Calculated properties

Calculations on a substitutional gold impurity at the hafnium site in baddeleyite-type hafnium oxide (in its lowest form at each charge) with DD-r2SCAN (remark: not checked against measurements) yield a relaxation volume (charge +2, Fermi level at the valence band top) of -0.7 Å³ and a relaxation volume (charge +2, Fermi level at the conduction band bottom) of 1.8 Å³.
Calculations on Al on Ag's site in Ag in Fm-3m with RPBE (remark: the same calculation in PBEsol missed its lab check) yield a relaxation volume of -3.8 Å³, a slope of the formation energy with tensile biaxial strain in the (111) plane of 20 meV/% and a slope of the formation energy with tensile strain under uniaxial stress along [100] of 3 meV/%.
With r2SCAN, we obtain for a substitutional nickel impurity at the titanium site in anatase titanium dioxide in I4_1/amd, No. 141 (in its lowest form at each charge) (remark: not checked against measurements) a relaxation volume (charge -1, Fermi level at the valence band top) of -2.6 Å³ and a relaxation volume (charge -1, Fermi level at the conduction band bottom) of -2.0 Å³.
With r2SCAN, we obtain for interstitial H in MgO in Fm-3m (in its lowest form at each charge) (remark: not checked against measurements) a relaxation volume (charge +1, Fermi level at the valence band top) of 4.9 Å³, a relaxation volume (charge +1, Fermi level at the conduction band bottom) of 14.7 Å³, a slope of the formation energy with tensile biaxial strain in the (001) plane (charge +1, Fermi level at the valence band top) of -71 meV/%, a slope of the formation energy with tensile strain under uniaxial stress along [110] (charge +1, Fermi level at the valence band top, minimum over orientations) of -52 meV/% and a slope of the formation energy with tensile strain under uniaxial stress along [110] (charge +1, Fermi level at the valence band top, maximum over orientations) of -15 meV/%.
Calculations on a substitutional boron impurity at the aluminum site complexed with a substitutional boron impurity at the aluminum site in aluminum nitride (in its lowest form at each charge) with HSE06 (remark: the pair may not be bound; not checked against measurements) yield a relaxation volume (charge 0) of -20.5 Å³, a slope of the formation energy with tensile biaxial strain in the (001) plane (charge 0) of 410 meV/%, a slope of the formation energy with tensile strain under uniaxial stress along [100] (charge 0, minimum over orientations) of 143 meV/% and a slope of the formation energy with tensile strain under uniaxial stress along [100] (charge 0, maximum over orientations) of 147 meV/%.
With HSEsol, we obtain for a substitutional aluminum impurity at the silicon site in alpha-quartz silica in P3_221, No. 154 (in its lowest form at each charge) (remark: not checked against measurements) a relaxation volume (charge +1, Fermi level at the valence band top) of 9.3 Å³ and a relaxation volume (charge +1, Fermi level at the conduction band bottom) of 25.9 Å³.
With r2SCAN, we obtain for Hf on Si's site in TiSi2 in Fddd (with a the shortest axis and c the longest) a relaxation volume (192-site supercell) of 11.9 Å³, a distance from the defect atom to the nearest Si atom of 2.67 Å and a Bader charge of the Hf defect atom of 0.99 e.
Calculations on a tungsten interstitial defect in silicon (in the lowest form on its migration path) with HSE06 (remark: the same calculation in r2SCAN missed its lab check) yield a relaxation volume (charge +1, Fermi level at the valence band top) of 4.7 Å³ and a relaxation volume (charge +1, Fermi level at the conduction band bottom) of 1.9 Å³.
With DD-r2SCAN, we obtain for Y on Si's site in 4H-SiC in P63mc (in its lowest form at each charge) (remark: not checked against measurements) a relaxation volume (charge -1, Fermi level at the valence band top) of 15.0 Å³, a relaxation volume (charge -1, Fermi level at the conduction band bottom) of 14.6 Å³, a slope of the formation energy with tensile biaxial strain in the (001) plane (charge -1, Fermi level at the valence band top) of -424 meV/% and a slope of the formation energy with tensile strain under uniaxial stress along [100] (charge -1, Fermi level at the valence band top) of -169 meV/%.
Calculations on the silicon–vacancy pair in hcp titanium (in the lowest form on its migration path) with PBEsol (remark: a rival form or path lies close; this method missed its lab check) yield a relaxation volume of -13.5 Å³.
With HSE06, we obtain for a nitrogen interstitial defect in rhombohedral lanthanum aluminate in R-3c, No. 167 (in the lowest form on its migration path) (remark: rough, as the host's stress is far from linear; a rival form or path lies close; not checked against measurements) a relaxation volume (charge -1, Fermi level at the valence band top) of 15.7 Å³ and a relaxation volume (charge -1, Fermi level at the conduction band bottom) of 17.2 Å³.
Calculations on a fluorine interstitial defect in α-alumina in R-3c, No. 167 (in the lowest form on its migration path) with r2SCAN (remark: a rival form or path lies close; not checked against measurements) yield a relaxation volume (charge +1, Fermi level at the valence band top) of 12.2 Å³ and a relaxation volume (charge +1, Fermi level at the conduction band bottom) of 20.2 Å³.
With HSE06, we obtain for interstitial W in HfZrO4 in Pc (an ordered alloy, in the lowest form on its migration path) (remark: a rival form or path lies close; not checked against measurements) a relaxation volume (charge +2, Fermi level at the valence band top) of 16.4 Å³ and a relaxation volume (charge +2, Fermi level at the conduction band bottom) of 19.9 Å³.
With r2SCAN, we obtain for an oxygen interstitial defect in nickel monosilicide in Pnma, No. 62 a relaxation volume (192-site supercell) of 11.9 Å³, a distance from the defect atom to the nearest Si atom of 1.64 Å and a Bader charge of the O defect atom of -1.47 e.
With DD-r2SCAN, we obtain for a substitutional oxygen impurity at the nitrogen site in β-silicon nitride in P6_3/m, No. 176 (in its lowest form at each charge) (remark: not checked against measurements) a relaxation volume (charge +1, Fermi level at the valence band top) of -1.3 Å³, a relaxation volume (charge +1, Fermi level at the conduction band bottom) of 1.0 Å³, a slope of the formation energy with tensile biaxial strain in the (001) plane (charge +1, Fermi level at the valence band top) of 34 meV/% and a slope of the formation energy with tensile strain under uniaxial stress along [100] (charge +1, Fermi level at the valence band top) of 10 meV/%.
Calculations on a substitutional fluorine impurity in rhodium in Fm-3m, No. 225 with r2SCAN yield a relaxation volume (216-site supercell) of -0.5 Å³, a distance from the defect atom to the nearest Rh atom of 2.30 Å, a displacement of the F defect atom from the center of its site of 0.57 Å and a Bader charge of the F defect atom of -0.68 e.